Simulation summary

- transition state of the gas-phase protolysis WH(CH3O)Cp2 + CH3OH → W(CH3O)2Cp2 + H2, singlet path: ωB97X-D3(BJ) absolute frequency of the imaginary mode 1309 cm-1, bond length d_W–H of the additional bond between the two reacting species 2.00 Å, W–H Mayer BO (additional inter-reactant bond) 0.22, q_Hirshfeld (first reactant fragment) 0.00 e
- Sn(CH3)3F + HF → Sn(CH3)2F2 + CH4 TS (protolysis, gas phase), singlet path: ωB97X-D3(BJ) absolute frequency of the imaginary mode 1056 cm-1, q_Hirshfeld (first reactant fragment) 0.18 e
- transition state for gas-phase ligand exchange between RhH(CO)4 and In(CH3)3 to give Rh(CH3)(CO)4 and InH(CH3)2, singlet path: ωB97X-D3(BJ) absolute frequency of the imaginary mode 152 cm-1, q_Hirshfeld (first reactant fragment) 0.40 e
- transition state of the gas-phase protolysis Mo((CH3)3CN)2Cl2 + N2H4 → Mo((CH3)3CN)2(NH2NH)Cl + HCl, singlet path, step 2 of 2: ωB97X-D3(BJ) absolute frequency of the imaginary mode 301 cm-1, q_Hirshfeld (first reactant fragment) -0.11 e
- transition state of the gas-phase reaction CoCp2 + Si(OCH3)(OSiH3)3 → Co(CH3O)Cp + Si(OSiH3)3(cyclo[CHCHCHCHCH]), quartet path; second reactant: a molecular model of a methoxy group; surface modeled: silica: ωB97X-D3(BJ) (remark: another of the model's groups binds in the highest saddle, which may lie too low) absolute frequency of the imaginary mode 130 cm-1, bond length d_Co–O of the additional bond between the two reacting species 2.43 Å, Co–O Mayer BO (additional inter-reactant bond) 0.16, bond length d_C–Si of the additional bond between the two reacting species 2.61 Å, C–Si Mayer BO (additional inter-reactant bond) 0.25, q_Hirshfeld (first reactant fragment) 0.06 e
- gas-phase Rh(CH2CHCH2)(CO)2 + CH3OH → RhH(CH2CHCH2)(CH3O)(CO)2 oxidative addition transition state, singlet path: ωB97X-D3(BJ) absolute frequency of the imaginary mode 1124 cm-1, q_Hirshfeld (first reactant fragment) 0.23 e
- transition state of the gas-phase abstraction SiH(N(CH3)2)3 + O → SiH(N(CH2)(CH3))(N(CH3)2)2 + OH, triplet path: ωB97X-D3(BJ) absolute frequency of the imaginary mode 162 cm-1, q_Hirshfeld (first reactant fragment) 0.05 e, spin density summed over the first reactant's atoms 0.19
- the transition state of the gas-phase abstraction Pt(MeCp)(CH3)3 + CF3 → Pt(MeCp)(CH2)(CH3)2 + CHF3, doublet path: ωB97X-D3(BJ) absolute frequency of the imaginary mode 1533 cm-1, q_Hirshfeld (first reactant fragment) 0.08 e, spin density summed over the first reactant's atoms 0.49
- transition state for gas-phase ligand exchange between TaH(CH3O)4 and SiH4 to give TaH2(CH3O)3 and SiH3OCH3, singlet path: ωB97X-D3(BJ) absolute frequency of the imaginary mode 110 cm-1, bond length d_Ta–Si of the additional bond between the two reacting species 2.95 Å, Ta–Si Mayer BO (additional inter-reactant bond) 0.26, q_Hirshfeld (first reactant fragment) 0.10 e
- transition state of the gas-phase oxidative addition Ru(cod)(CO)2 + SiH2Cl2 → Ru(SiH2Cl)(cod)Cl(CO)2, singlet path; cod: 1,5-cyclooctadiene: ωB97X-D3(BJ) absolute frequency of the imaginary mode 112 cm-1, q_Hirshfeld (first reactant fragment) 0.21 e
- SiH2I2 + (CH3)3CNH2 → SiH2INHC(CH3)3 + HI TS (protolysis, gas phase), singlet path: ωB97X-D3(BJ) absolute frequency of the imaginary mode 452 cm-1, q_Hirshfeld (first reactant fragment) -0.15 e
- transition state of the gas-phase addition Mo((CH3)3CN)2Cl2 + BCl3 → Mo(BCl2NC(CH3)3)((CH3)3CN)Cl3, singlet path: ωB97X-D3(BJ) absolute frequency of the imaginary mode 244 cm-1, q_Hirshfeld (first reactant fragment) 0.21 e
- gas-phase IrCl3 + H2O → IrH(OH)Cl3 oxidative addition transition state, triplet path: ωB97X-D3(BJ) absolute frequency of the imaginary mode 1238 cm-1, q_Hirshfeld (first reactant fragment) -0.07 e, spin density summed over the first reactant's atoms 1.80
- transition state of the gas-phase oxidative addition IrCp + NH3 → IrH(NH2)Cp, triplet path: ωB97X-D3(BJ) absolute frequency of the imaginary mode 1311 cm-1, q_Hirshfeld (first reactant fragment) -0.06 e, spin density summed over the first reactant's atoms 1.63
- transition state of the gas-phase protolysis Ni(CH2CHCH2)Cp + (CH3)2NNH2 → Ni(CH3N(CH3)NH)Cp + CH3CHCH2, singlet path: ωB97X-D3(BJ) absolute frequency of the imaginary mode 1484 cm-1, q_Hirshfeld (first reactant fragment) -0.02 e
- the transition state of the gas-phase protolysis Pt(CH3)2(cod) + HBr → Pt(CH3)(cod)Br + CH4, singlet path; cod: 1,5-cyclooctadiene: ωB97X-D3(BJ) absolute frequency of the imaginary mode 1095 cm-1, bond length d_Pt–H of the additional bond between the two reacting species 1.95 Å, Pt–H Mayer BO (additional inter-reactant bond) 0.14, q_Hirshfeld (first reactant fragment) 0.35 e